First-principles data

Q: What does r²SCAN give for the F_O-Va_Hf complex in o-HfO2 (space group Pca21) (remark: F_O–v_Hf(+1) can rearrange into a lower defect; the host may rearrange around F_O–v_Hf(+1); F_O–v_Hf can rearrange into a lower defect; v_Hf(0) can rearrange into a lower defect; the host may rearrange around v_Hf(0); v_Hf can rearrange into a lower defect)?
A: The pairing energy (positive if bound) for (F_O–Va_Hf) (q = +1) formed from F_O (q = +1) + Va_Hf (q = 0) is 0.58 eV.

Q: What does HSE06 give for the B_Si-Si_Hf complex in hafnon (HfSiO4)?
A: The pairing energy (positive if bound) for (B_Si–Si_Hf) (q = 0) formed from B_Si (q = 0) + Si_Hf (q = 0) is 1.46 eV, the pairing energy (positive if bound) for (B_Si–Si_Hf) (q = -1) formed from B_Si (q = -1) + Si_Hf (q = 0) is 1.10 eV, the pairing energy (positive if bound) for (B_Si–Si_Hf) (q = -2) formed from B_Si (q = -1) + Si_Hf (q = -1) is 0.47 eV and the pairing energy (positive if bound) for (B_Si–Si_Hf) (q = -3) formed from B_Si (q = -1) + Si_Hf (q = -2) is -0.37 eV.

Q: What does HSE06 give for the C_O-N_O complex in alpha-quartz SiO2 (remark: C_O–N_O(-3) may not be converged)?
A: The pairing energy (positive if bound) for (C_O–N_O) (q = -3) formed from C_O (q = -2) + N_O (q = -1) is -1.28 eV.

Q: What does HSE06 give for Si on Zr's site next to Y on Zr's site in monoclinic ZrO2 (space group P21/c) (remark: some electrons of Si_Zr–Y_Zr(-3) may be the host's own; some electrons of Si_Zr(-2) may be the host's own)?
A: The pairing energy (positive if bound) for (Si_Zr–Y_Zr) (q = -3) formed from Si_Zr (q = -2) + Y_Zr (q = -1) is -0.13 eV.

Q: What does r²SCAN give for the P_C-N_i complex in 4H-SiC (remark: N_i can rearrange into a lower defect)?
A: The pairing energy (positive if bound) for (P_C–N_i) (q = +2) formed from P_C (q = +1) + N_i (q = +1) is -0.76 eV and the pairing energy (positive if bound) for (P_C–N_i) (q = 0) formed from P_C (q = +1) + N_i (q = -1) is 0.56 eV.

Task: estimate the HSE06 result for the Y_Al-H_i complex in α-Al2O3.
Answer: pairing energy (positive if bound) for neutral defects 0.02 eV

Task: estimate the PBE0 result for the Hf_Ga-Zn_Ga complex in monoclinic Ga2O3.
Answer: pairing energy (positive if bound) for (Hf_Ga–Zn_Ga) (q = +1) formed from Hf_Ga (q = +1) + Zn_Ga (q = 0) 0.16 eV and pairing energy (positive if bound) for (Hf_Ga–Zn_Ga) (q = 0) formed from Hf_Ga (q = +1) + Zn_Ga (q = -1) 0.56 eV

Task: estimate the HSE06 result for C on Si's site next to interstitial Na in diamond cubic Si (space group Fd-3m) (remark: the host may rearrange around C_Si–Na_i(0)).
Answer: pairing energy (positive if bound) for neutral defects -0.32 eV

Task: estimate the r²SCAN result for the Fe_Ga-Ga_i complex in α-GaN (remark: Fe_Ga–Ga_i(+2) has rearranged away from the named sites).
Answer: pairing energy (positive if bound) for (Fe_Ga–Ga_i) (q = +2) formed from Fe_Ga (q = 0) + Ga_i (q = +2) 3.00 eV

Task: estimate the HSE06 result for F on O's site next to Mg on Hf's site in HfZrO4 (space group Pc) (an ordered alloy).
Answer: pairing energy (positive if bound) for (F_O–Mg_Hf) (q = -1) formed from F_O (q = +1) + Mg_Hf (q = -2) 0.85 eV